First-principles data

crystal, space group, system, method, remark, result
wurtzite GaN, -, "lithium-for-gallium substitution next to fluorine at an interstitial site, in its lowest form at each charge", HSE, the pair may not be bound; not checked against measurements, "lowest of the three principal elastic dipole components, charge -3, Fermi level pinned to the VBM (positive = lattice dilation) 11.7 eV; second-largest principal value of the elastic dipole tensor P_ij at q = -3 with the Fermi level at the valence band edge (positive sign for expansion) 13.0 eV; largest eigenvalue of the defect force-dipole tensor at charge -3, with the Fermi level at the valence band edge (positive when the defect expands the lattice) 19.8 eV"
gaseous Cu(N2), -, name: (dinitrogen)copper, B2GP-PLYP-D3(BJ)//ωB97X-D3(BJ), not checked against measurements, vertical ionization potential 7.71 eV; IP_ad 6.76 eV; electron affinity at the fixed neutral geometry 1.03 eV; EA_adiab 1.08 eV; vertical photodetachment energy of the anion 1.09 eV
clean (111) surface of copper, -, "Cl atom (bonded to 3 Cu of the surface) of the adsorbed product of the step SiH2Cl2 → SiH2Cl* + Cl*, coverage 1.14 per nm²", r2SCAN+rVV10, the product may have lower forms, shortest Cl–Cu_surf bond distance 2.36 angstrom; longest adsorbate–surface Cl–Cu bond 2.37 angstrom; vertical distance above the highest heavy atom of the adsorbate-free surface 1.9 angstrom
a-TiO2, -, "reaction Ti-O + H2O → Ti-OH + H-O of one molecule with one Ti-O bond, at one 1.88 Å bond picked for a low transition state, with the attacked Ti bonded to 5 O, and the leaving O to 3 Ti at angles of 101° and 127° to the bond", transition-state theory on r2SCAN+rVV10, not checked against measurements; a learned potential made the glass; other bonds change too; the search is unsure in glasses with a metal; the attacked bond doesn't fully break; no tunnelling or back reaction, "base-10 logarithm of the unimolecular rate constant in s⁻¹ for reaction of the pre-reactive complex at 400 °C 8.1; log10 of the rate in s⁻¹, normalized per bond, at the equilibrium gas loading for 1 bar and 400 °C 6.8; base-10 logarithm of the unimolecular rate constant in s⁻¹ for reaction of the pre-reactive complex at 900 °C 10.1; log10 of the rate in s⁻¹, normalized per bond, at the equilibrium gas loading for 1 bar and 900 °C 6.0"
gas-phase reaction Al(CH3CH(CH2)CH3)F2 → Al(CH3CHCH2)F2 + CH3, -, -, rev-vdW-DF2//PBE0-D3(BJ), not checked against measurements, reaction enthalpy at 298 K 321.0 kJ/mol
gaseous Mo(C2H4)(CO)2⁺, -, "doublet, cation of: dicarbonyl(ethylene)molybdenum", B2GP-PLYP-D3(BJ)//ωB97X-D3(BJ), a ground state's spin is unsure, change in electronic energy from doublet to quartet 0.20 eV
gas-phase reaction Ir(hfac)(CO)2 → Ir(CO)2 + hfac, -, hfac: hexafluoroacetylacetonate, ωB97M(2)//PBE0-D3(BJ), not checked against measurements; spin-orbit coupling is treated only roughly, reaction enthalpy at 298 K 472.2 kJ/mol
3C-SiC, F-43m, argon at an interstitial site, r²SCAN, the spin is unsure; a lower state may be missing, "number of unpaired electrons per defect of charge +2 0.0; number of unpaired electrons per defect of charge +1 1; number of unpaired electrons per defect of charge 0 0.0; on-site magnetic moment of Ar in the +1 charge state, integrated over the PAW sphere 0.00 μ_B"
amorphous InGaZnO4, -, "O atom (bonded to 2 Ga and 1 Zn; 2.87 Å from the defect) at an O vacancy (charge 0; the missing O was bonded to 3 In and 1 Ga; nearest metals Ga at 1.4 Å, In at 1.9 Å, In at 2.2 Å, In at 2.6 Å and Ga at 3.4 Å)", LAK on r2SCAN geometries, such values missed their lab check; a learned potential made the glass, C_Q(¹⁷O) 5.33 MHz
wurtzite AlN, P63mc, Nb on Al's site, G0W0@r2SCAN + r2SCAN relaxation energies, less sure for a partly filled d or f shell; the host's gap may be too narrow; not converged with the cell's size; not checked against measurements, charge-state transition level (+1/+2) referenced to the VBM 3.11 eV
isolated neutral Cl–Tl atom pair, -, "lowest electronic state found, classical scattering by the repulsive part of the potential, by centre-of-mass energy", scalar-relativistic CCSD(T), not checked against measurements, transport cross section at 100 eV 4.52 Å²; transport cross section at 300 eV 2.78 Å²; transport cross section at 1000 eV 1.51 Å²
beta-Ta2N, -, r2SCAN structure, r2SCAN + spin-orbit coupling + Boltzmann transport with a constant relaxation time, the same calculation in r2SCAN missed its lab check on Hall coefficients for a constant mean free path; so anisotropic that a polycrystal's value can lie far from the mean, "ordinary low-field Hall coefficient R_H for B ∥ a at 295 K (negative for electrons) -0.756 ×10⁻¹⁰ m³/C; weak-field ordinary Hall constant at 295 K for a c-axis field (positive if hole-like) 1.84 ×10⁻¹⁰ m³/C; ordinary Hall effect (OHE) coefficient averaged over orientations at 295 K (weak field, negative for electrons) 0.111 ×10⁻¹⁰ m³/C"
gas-phase DI channel e⁻ + NiI(NH2) → 2e⁻ + Ni(NH2)⁺ + I, -, -, B2GP-PLYP-D3(BJ)//ωB97X-D3(BJ), not checked against measurements, minimum energy thermochemically required for the reaction at 0 K 10.11 eV
Sc-site Cl at the [001] symmetric tilt Σ5 (310) boundary in the L1₂ intermetallic Al3Sc, -, "substituting for Sc 2.4 Å from the boundary plane, one solute atom per 1.06 nm²", r²SCAN, not checked against measurements; the solute relaxes over 1 Å off that site, E_seg vs. substitutional solute in bulk Al3Sc (E_seg < 0: segregation favored) -1.49 eV
the gas-phase ion-pair formation e⁻ + WF5(SH) → WF5⁺ + SH⁻ + e⁻, -, -, ωB97M-V//ωB97X-D3(BJ), not checked against measurements, minimum energy thermochemically required for the reaction at 0 K 9.08 eV
beta-Si3N4, -, "phosphorus-for-silicon substitution next to a silicon-site vacancy, in its lowest form at each charge", DD-r2SCAN, not checked against measurements, "trace of the relaxation volume tensor for q = -3, E_F at the VBM 3.1 Å3; Ω_rel for q = -3 with E_F at the conduction-band minimum -3.6 Å3; slope of defect formation energy vs. (001) biaxial tensile strain, charge state -3, Fermi level at VBM -76 meV/%; rate of change of the formation energy with uniaxial-stress tensile strain along [100], q = -3, Fermi energy at the valence band edge, lowest value over orientations -141 meV/%; max. dE_f/dε over orientations (uniaxial stress ∥ [100], tensile ε > 0, q = -3, E_F = E_VBM) 105 meV/%"